Calculated properties

Task: estimate the PBEsol result for the band of the bend of OH bonded to Si (one mode per cell) at the reacting site after the step O-H* + O-SiMe2(NMe2)* → (O)2SiMe2* + HNMe2 (earlier: SiMe2(NMe2)2 binds at O-H and loses NMe2 as HNMe2) on amorphous SiO2 with 4.1 OH/nm² (cell covering 1.5 square nanometres) (remark: not checked against measurements; one small patch, and a learned potential made the glass; the product may have lower forms; rough, from few k-points).
Answer: infrared band strength per cell, summed over the two in-plane axes 230 km/mol

Task: estimate the PBEsol result for the band of the bend of SiH bonded to Ge and two Si (2 modes per cell) beside the reacting site before the step SiHCl3(g) → SiHCl2* + Cl* (at two bonded surface atoms (bare Ge and bare Ge)) on Si(110) covered with hydrogen except at the reacting site (cell covering 1.3 square nanometres) (remark: not checked against measurements; rough, from few k-points).
Answer: infrared band strength per cell, summed over the two in-plane axes 450 km/mol